Relaxed structures from a DFT study of interstitial Hf at the 90° Shockley partial in Si (Fd-3m)

They can include metastable forms and reference structures, such as a clean host or a free molecule. Learned potentials proposed many of the starting structures, and made any amorphous part.

The defect in the dipole's cell (HfSi576, charge +2), relaxed in r2SCAN:
577
Lattice="18.8433 -18.9121 -0.0004 21.0148 18.9121 -0.0003 0 0 15.3992" pbc="T T T"
Si 16.454 -12.99 0.04
Si 23.089 -12.987 0.046
Si 18.678 -12.207 0.038
Si 25.261 -12.152 0.042
Si 11.928 -9.848 0.025
Si 18.636 -9.845 0
Si 25.228 -9.818 -0.002
Si 7.479 -6.654 0.046
Si 9.709 -5.789 0.043
Si 31.786 -2.879 0.013
Si 30.708 5.81 0.003
Si 32.937 6.66 0.025
Si 26.252 9.06 0.002
Si 28.491 9.858 0.026
Si 15.168 12.182 0.022
Si 21.763 12.207 0.029
Si 17.354 12.981 0.021
Si 23.977 12.996 0.041
Si 21.02 -16.152 0.094
Si 16.614 -15.35 0.089
Si 9.702 -3.372 0.066
Si 5.08 -2.748 0.101
Si 38.082 -0.426 0.136
Si 35.393 2.781 0.066
Si 8.651 2.901 0.13
Si 4.351 3.572 0.099
Si 17.272 15.33 0.056
Si 23.887 15.354 0.08
Si 19.454 16.126 0.073
Si 2.502 0.405 0.177
Si 35.846 0.376 0.165
Si 4.756 -0.392 0.253
Hf 33.208 1.041 0.446
Si 9.098 0.623 0.53
Si 11.365 0.631 1.427
Si 28.947 -0.469 1.716
Si 15.741 -0.396 1.7
Si 13.151 -3.475 1.826
Si 19.887 -3.549 1.844
Si 15.449 -2.743 1.827
Si 22.12 -2.741 1.845
Si 22.36 -0.387 1.802
Si 18 0.395 1.771
Si 24.6 0.415 1.782
Si 18.278 2.745 1.826
Si 11.777 2.914 1.788
Si 13.991 3.599 1.809
Si 20.513 3.551 1.844
Si 14.053 5.938 1.848
Si 15.273 -9.87 1.925
Si 21.952 -9.837 1.924
Si 28.524 -9.788 1.875
Si 17.511 -9.077 1.919
Si 24.15 -9.025 1.918
Si 30.743 -6.781 1.876
Si 17.548 -6.707 1.881
Si 24.171 -6.677 1.886
Si 13.086 -5.857 1.879
Si 19.782 -5.911 1.879
Si 26.381 -5.896 1.87
Si 32.906 -5.925 1.934
Si 26.458 -3.548 1.851
Si 28.685 -2.834 1.856
Si 24.94 2.755 1.854
Si 27.238 3.5 1.866
Si 20.626 5.909 1.875
Si 27.318 5.873 1.897
Si 29.582 6.619 1.942
Si 16.258 6.707 1.868
Si 22.857 6.702 1.887
Si 9.691 6.807 1.867
Si 29.608 9.03 1.946
Si 16.281 9.052 1.902
Si 22.898 9.063 1.919
Si 11.911 9.814 1.875
Si 18.479 9.85 1.913
Si 25.129 9.849 1.931
Si 18.449 12.203 1.949
Si 17.716 -16.152 2.028
Si 19.911 -15.345 2.011
Si 13.036 -13.075 1.953
Si 19.794 -12.99 1.969
Si 15.288 -12.258 1.96
Si 21.992 -12.192 1.964
Si 10.811 -9.029 1.951
Si 10.829 -6.622 1.956
Si 6.324 -5.887 1.976
Si 32.855 -3.567 1.977
Si 6.256 -3.514 2.013
Si 35.029 -2.779 1.982
Si 8.475 -2.648 2.026
Si 31.684 2.681 2.027
Si 5.447 2.771 2.034
Si 34.103 3.418 2.031
Si 7.574 3.666 2.042
Si 7.512 5.998 1.972
Si 25.113 12.218 1.962
Si 20.649 12.992 1.959
Si 20.557 15.346 2.005
Si 22.751 16.146 2.012
Si 34.631 -0.458 2.099
Si 1.439 -0.407 2.094
Si 31.229 0.242 2.139
Si 39.046 0.405 2.096
Si 5.821 0.424 2.201
Si 8.098 -0.31 2.389
Si 12.377 -0.304 3.423
Si 27.846 0.34 3.636
Si 14.669 0.406 3.601
Si 12.03 -2.646 3.743
Si 19.062 -0.401 3.712
Si 25.612 -0.402 3.709
Si 21.308 0.411 3.734
Si 14.995 2.751 3.727
Si 10.777 3.763 3.738
Si 18.633 -9.848 3.848
Si 25.226 -9.821 3.846
Si 14.164 -9.059 3.846
Si 20.849 -9.053 3.843
Si 27.422 -9.047 3.803
Si 14.196 -6.674 3.807
Si 20.875 -6.696 3.808
Si 27.42 -6.727 3.793
Si 29.64 -6.057 3.789
Si 16.449 -5.908 3.801
Si 23.088 -5.894 3.805
Si 29.646 -3.752 3.781
Si 16.548 -3.543 3.759
Si 23.18 -3.54 3.774
Si 18.807 -2.754 3.767
Si 25.397 -2.752 3.767
Si 28.295 2.669 3.816
Si 21.591 2.761 3.771
Si 17.217 3.54 3.754
Si 23.849 3.556 3.784
Si 17.321 5.897 3.789
Si 23.96 5.916 3.812
Si 10.781 6.068 3.779
Si 13 6.743 3.778
Si 19.536 6.698 3.803
Si 26.212 6.686 3.828
Si 13.003 9.063 3.799
Si 19.573 9.056 3.834
Si 21.788 9.847 3.847
Si 15.194 9.853 3.821
Si 21.02 -16.153 3.944
Si 16.547 -15.355 3.924
Si 16.45 -12.999 3.889
Si 23.088 -12.989 3.895
Si 18.668 -12.207 3.884
Si 25.259 -12.154 3.89
Si 11.926 -9.861 3.87
Si 7.481 -6.657 3.893
Si 9.71 -5.789 3.892
Si 9.703 -3.372 3.915
Si 31.768 -2.867 3.944
Si 5.081 -2.749 3.949
Si 4.351 3.571 3.947
Si 30.686 5.818 3.897
Si 32.931 6.642 3.892
Si 26.252 9.063 3.855
Si 28.493 9.854 3.875
Si 15.161 12.194 3.852
Si 21.764 12.206 3.881
Si 17.344 12.997 3.874
Si 23.978 12.995 3.892
Si 17.258 15.348 3.921
Si 23.887 15.354 3.931
Si 19.434 16.15 3.928
Si 37.943 -0.411 4
Si 2.504 0.404 4.024
Si 35.67 0.377 4.025
Si 35.35 2.723 3.95
Si 8.652 2.9 3.979
Si 30.619 3.408 3.992
Si 4.758 -0.393 4.099
Si 31.189 -0.624 4.373
Si 9.1 0.623 4.379
Si 11.365 0.632 5.277
Si 28.989 -0.645 5.394
Si 15.74 -0.396 5.555
Si 17.998 0.395 5.631
Si 11.777 2.914 5.638
Si 28.52 -9.792 5.725
Si 30.737 -6.785 5.723
Si 17.558 -6.693 5.731
Si 24.153 -6.701 5.734
Si 13.087 -5.857 5.728
Si 19.79 -5.902 5.73
Si 26.357 -5.937 5.716
Si 26.404 -3.605 5.694
Si 13.151 -3.475 5.676
Si 19.893 -3.543 5.697
Si 28.613 -2.93 5.681
Si 15.45 -2.743 5.679
Si 22.127 -2.738 5.7
Si 22.369 -0.386 5.665
Si 24.611 0.416 5.655
Si 18.278 2.745 5.679
Si 24.932 2.759 5.715
Si 27.222 3.51 5.745
Si 13.991 3.599 5.66
Si 20.513 3.551 5.7
Si 14.052 5.938 5.699
Si 20.625 5.909 5.727
Si 16.256 6.71 5.713
Si 22.857 6.702 5.742
Si 9.688 6.804 5.716
Si 16.279 9.056 5.742
Si 11.905 9.811 5.723
Si 13.093 -13.015 5.818
Si 19.787 -12.995 5.814
Si 15.319 -12.208 5.808
Si 21.985 -12.199 5.812
Si 15.295 -9.838 5.775
Si 21.943 -9.847 5.772
Si 17.527 -9.055 5.768
Si 10.814 -9.031 5.8
Si 24.139 -9.042 5.767
Si 10.831 -6.624 5.804
Si 32.915 -5.977 5.791
Si 6.325 -5.888 5.824
Si 32.865 -3.644 5.845
Si 27.315 5.882 5.758
Si 7.511 5.997 5.822
Si 29.574 6.644 5.817
Si 29.605 9.044 5.806
Si 22.899 9.063 5.77
Si 25.129 9.848 5.784
Si 18.478 9.852 5.76
Si 18.447 12.205 5.793
Si 25.114 12.218 5.813
Si 20.646 12.997 5.806
Si 20.553 15.352 5.846
Si 17.698 -16.148 5.853
Si 19.896 -15.349 5.854
Si 6.258 -3.515 5.861
Si 34.997 -2.768 5.852
Si 8.476 -2.649 5.875
Si 1.427 -0.404 5.93
Si 39.034 0.407 5.907
Si 31.956 2.668 5.867
Si 5.447 2.77 5.882
Si 34.177 3.529 5.853
Si 7.574 3.666 5.891
Si 22.747 16.149 5.857
Si 34.61 -0.427 5.982
Si 5.823 0.424 6.046
Si 32.327 0.332 6.145
Si 8.099 -0.31 6.236
Si 12.374 -0.303 7.273
Si 28.042 0.308 7.397
Si 25.745 -0.398 7.522
Si 14.665 0.407 7.453
Si 27.422 -6.728 7.644
Si 29.643 -6.055 7.64
Si 29.646 -3.752 7.618
Si 16.551 -3.539 7.611
Si 23.197 -3.53 7.627
Si 18.812 -2.751 7.62
Si 25.418 -2.741 7.614
Si 12.029 -2.647 7.592
Si 19.072 -0.399 7.569
Si 21.324 0.409 7.597
Si 28.385 2.657 7.628
Si 14.993 2.751 7.577
Si 21.593 2.761 7.627
Si 17.214 3.543 7.603
Si 23.85 3.554 7.645
Si 10.775 3.762 7.589
Si 17.319 5.9 7.636
Si 10.779 6.068 7.63
Si 12.998 6.745 7.629
Si 16.465 -12.985 7.735
Si 23.087 -12.989 7.743
Si 18.679 -12.198 7.733
Si 25.259 -12.155 7.74
Si 11.933 -9.845 7.724
Si 18.642 -9.839 7.698
Si 25.226 -9.822 7.696
Si 14.172 -9.046 7.695
Si 20.856 -9.046 7.693
Si 27.422 -9.047 7.654
Si 7.479 -6.651 7.746
Si 14.2 -6.666 7.659
Si 20.884 -6.688 7.659
Si 16.454 -5.901 7.652
Si 23.098 -5.886 7.656
Si 9.71 -5.789 7.741
Si 30.716 5.807 7.736
Si 23.96 5.915 7.667
Si 19.534 6.7 7.652
Si 26.212 6.685 7.687
Si 32.948 6.67 7.736
Si 13.001 9.066 7.65
Si 19.571 9.057 7.682
Si 26.252 9.063 7.709
Si 15.2 9.833 7.674
Si 21.786 9.85 7.696
Si 28.49 9.865 7.73
Si 15.175 12.165 7.706
Si 21.762 12.208 7.726
Si 17.35 12.994 7.722
Si 23.976 12.998 7.739
Si 21.016 -16.151 7.786
Si 16.566 -15.343 7.769
Si 9.703 -3.373 7.764
Si 31.779 -2.887 7.777
Si 5.081 -2.748 7.796
Si 37.977 -0.399 7.832
Si 35.373 2.759 7.776
Si 8.649 2.901 7.83
Si 30.715 3.394 7.753
Si 4.347 3.571 7.794
Si 17.265 15.346 7.762
Si 23.887 15.356 7.775
Si 19.439 16.156 7.771
Si 4.757 -0.392 7.942
Si 2.505 0.406 7.858
Si 35.729 0.406 7.858
Si 31.343 -0.607 8.144
Si 9.096 0.623 8.229
Si 11.361 0.631 9.127
Si 29.124 -0.603 9.247
Si 15.738 -0.395 9.404
Si 26.443 -3.572 9.543
Si 13.151 -3.472 9.527
Si 19.903 -3.538 9.548
Si 28.664 -2.888 9.526
Si 15.45 -2.741 9.529
Si 22.434 -0.386 9.506
Si 17.996 0.398 9.479
Si 24.711 0.4 9.486
Si 18.274 2.748 9.529
Si 11.775 2.914 9.488
Si 13.989 3.6 9.51
Si 20.508 3.553 9.549
Si 14.051 5.939 9.55
Si 15.302 -9.83 9.623
Si 21.953 -9.838 9.623
Si 28.52 -9.791 9.577
Si 17.533 -9.049 9.618
Si 24.148 -9.03 9.617
Si 30.737 -6.779 9.577
Si 17.564 -6.687 9.581
Si 24.169 -6.686 9.584
Si 32.926 -5.994 9.636
Si 13.088 -5.853 9.579
Si 19.797 -5.896 9.58
Si 26.375 -5.912 9.566
Si 22.14 -2.733 9.551
Si 24.971 2.749 9.555
Si 27.272 3.475 9.565
Si 20.622 5.911 9.576
Si 27.335 5.859 9.599
Si 29.588 6.641 9.645
Si 16.257 6.704 9.566
Si 22.853 6.705 9.591
Si 9.687 6.804 9.568
Si 16.283 9.047 9.596
Si 22.896 9.066 9.619
Si 11.903 9.816 9.576
Si 18.48 9.849 9.61
Si 25.126 9.853 9.633
Si 18.453 12.201 9.64
Si 17.715 -16.139 9.695
Si 19.909 -15.342 9.704
Si 13.105 -13.003 9.659
Si 19.797 -12.987 9.663
Si 15.33 -12.199 9.653
Si 21.993 -12.192 9.662
Si 10.816 -9.022 9.65
Si 10.832 -6.618 9.656
Si 6.323 -5.883 9.675
Si 32.881 -3.668 9.669
Si 6.255 -3.512 9.711
Si 35.01 -2.769 9.688
Si 8.475 -2.648 9.724
Si 39.068 0.417 9.737
Si 31.979 2.671 9.684
Si 5.442 2.77 9.732
Si 34.194 3.542 9.684
Si 7.57 3.665 9.742
Si 7.509 5.997 9.672
Si 29.61 9.043 9.652
Si 25.112 12.222 9.661
Si 20.65 12.996 9.654
Si 20.559 15.351 9.686
Si 22.752 16.15 9.704
Si 1.448 -0.402 9.774
Si 34.699 -0.415 9.807
Si 32.451 0.341 9.922
Si 5.817 0.424 9.895
Si 8.095 -0.31 10.086
Si 12.372 -0.303 11.123
Si 28.167 0.279 11.334
Si 14.663 0.407 11.301
Si 12.028 -2.646 11.443
Si 19.083 -0.398 11.406
Si 25.816 -0.391 11.396
Si 21.341 0.408 11.423
Si 14.992 2.751 11.427
Si 10.774 3.762 11.439
Si 18.647 -9.833 11.547
Si 25.229 -9.816 11.547
Si 14.175 -9.044 11.544
Si 20.862 -9.041 11.543
Si 27.426 -9.037 11.505
Si 14.202 -6.663 11.509
Si 20.891 -6.683 11.509
Si 27.428 -6.715 11.496
Si 29.646 -6.033 11.495
Si 16.456 -5.9 11.501
Si 23.107 -5.879 11.506
Si 29.657 -3.723 11.481
Si 16.553 -3.537 11.46
Si 23.215 -3.523 11.476
Si 18.814 -2.749 11.466
Si 25.44 -2.727 11.465
Si 28.399 2.646 11.486
Si 21.6 2.76 11.467
Si 17.212 3.543 11.455
Si 23.86 3.55 11.475
Si 17.318 5.9 11.49
Si 23.963 5.912 11.508
Si 10.779 6.068 11.48
Si 12.997 6.746 11.48
Si 19.533 6.699 11.503
Si 26.215 6.681 11.517
Si 13.001 9.068 11.501
Si 19.572 9.056 11.532
Si 15.202 9.829 11.526
Si 21.786 9.849 11.546
Si 21.017 -16.15 11.639
Si 16.585 -15.331 11.614
Si 16.474 -12.975 11.581
Si 23.089 -12.986 11.595
Si 18.688 -12.191 11.583
Si 25.261 -12.15 11.592
Si 11.936 -9.84 11.574
Si 7.478 -6.651 11.595
Si 9.709 -5.787 11.592
Si 9.701 -3.371 11.615
Si 31.815 -2.912 11.599
Si 5.081 -2.747 11.648
Si 35.397 2.772 11.605
Si 30.715 3.41 11.553
Si 4.349 3.573 11.648
Si 30.723 5.821 11.573
Si 32.956 6.674 11.576
Si 26.253 9.061 11.551
Si 28.49 9.863 11.574
Si 15.18 12.16 11.556
Si 21.764 12.208 11.576
Si 17.355 12.988 11.569
Si 23.977 12.998 11.59
Si 17.274 15.34 11.596
Si 23.887 15.357 11.625
Si 19.449 16.15 11.614
Si 38.036 -0.401 11.665
Si 2.506 0.407 11.712
Si 35.816 0.434 11.669
Si 8.648 2.901 11.679
Si 31.354 -0.625 11.783
Si 4.758 -0.391 11.797
Si 9.094 0.622 12.08
Si 11.36 0.631 12.978
Si 15.74 -0.396 13.249
Si 29.207 -0.578 13.312
Si 22.418 -0.385 13.345
Si 18 0.396 13.318
Si 24.684 0.405 13.315
Si 11.775 2.913 13.338
Si 28.522 -9.787 13.426
Si 30.736 -6.768 13.429
Si 17.563 -6.688 13.431
Si 24.173 -6.679 13.436
Si 13.087 -5.856 13.429
Si 19.796 -5.898 13.429
Si 26.381 -5.899 13.42
Si 26.452 -3.554 13.4
Si 13.15 -3.474 13.376
Si 19.903 -3.539 13.395
Si 28.679 -2.869 13.407
Si 15.449 -2.742 13.377
Si 22.142 -2.734 13.396
Si 32.589 0.343 13.422
Si 18.279 2.746 13.375
Si 24.956 2.751 13.397
Si 27.249 3.494 13.392
Si 13.988 3.599 13.36
Si 20.514 3.551 13.393
Si 14.051 5.938 13.399
Si 20.625 5.91 13.424
Si 27.323 5.87 13.438
Si 16.256 6.708 13.42
Si 22.858 6.702 13.436
Si 9.689 6.807 13.417
Si 11.905 9.823 13.426
Si 17.713 -16.146 13.543
Si 13.105 -12.987 13.511
Si 19.795 -12.987 13.515
Si 15.336 -12.202 13.501
Si 21.993 -12.191 13.515
Si 15.301 -9.831 13.474
Si 21.953 -9.836 13.474
Si 17.533 -9.051 13.468
Si 10.814 -9.026 13.499
Si 24.15 -9.025 13.469
Si 10.83 -6.62 13.506
Si 32.931 -5.994 13.485
Si 6.323 -5.885 13.526
Si 32.884 -3.667 13.515
Si 35.027 -2.792 13.533
Si 31.993 2.698 13.472
Si 34.21 3.551 13.514
Si 7.511 5.999 13.522
Si 29.578 6.639 13.481
Si 29.607 9.044 13.499
Si 16.28 9.053 13.454
Si 22.898 9.064 13.467
Si 18.48 9.847 13.461
Si 25.129 9.849 13.48
Si 18.453 12.199 13.49
Si 25.113 12.219 13.511
Si 20.651 12.992 13.506
Si 20.561 15.347 13.533
Si 19.91 -15.342 13.561
Si 6.255 -3.513 13.563
Si 8.474 -2.648 13.576
Si 1.458 -0.404 13.635
Si 34.82 -0.429 13.601
Si 39.077 0.416 13.591
Si 5.446 2.772 13.583
Si 7.573 3.667 13.592
Si 22.755 16.147 13.557
Si 5.817 0.425 13.75
Si 8.095 -0.31 13.939
Si 12.375 -0.303 14.972
Si 14.667 0.406 15.149
Si 31.164 -0.621 15.168
Si 27.964 0.325 15.151
Si 27.422 -6.719 15.347
Si 29.65 -3.739 15.344
Si 16.549 -3.542 15.308
Si 23.199 -3.531 15.328
Si 18.809 -2.753 15.313
Si 25.42 -2.734 15.321
Si 12.028 -2.646 15.292
Si 19.071 -0.4 15.251
Si 25.689 -0.388 15.265
Si 21.323 0.409 15.264
Si 28.326 2.662 15.323
Si 14.995 2.75 15.276
Si 21.596 2.759 15.316
Si 17.216 3.541 15.303
Si 23.855 3.551 15.324
Si 10.775 3.763 15.288
Si 17.321 5.898 15.339
Si 10.781 6.069 15.329
Si 12.999 6.745 15.328
Si 13.003 9.066 15.348
Si 14.168 -9.055 15.395
Si 20.854 -9.05 15.394
Si 27.424 -9.04 15.355
Si 14.198 -6.671 15.359
Si 20.882 -6.692 15.359
Si 29.64 -6.046 15.356
Si 16.451 -5.906 15.35
Si 23.097 -5.885 15.356
Si 30.661 3.376 15.376
Si 23.961 5.913 15.358
Si 19.536 6.699 15.352
Si 26.214 6.681 15.369
Si 19.573 9.056 15.384
Si 15.198 9.844 15.384
Si 21.787 9.848 15.396
